Calculated properties

InGa3Se2S2 (P3m1, no. 156), -3% axial strain in the [1-100] direction by MACE-MPA-0+D3(BJ) (machine-learned potential) -> minimum optical phonon frequency ω_min at the Γ point (imaginary modes negative) 22.94 cm^-1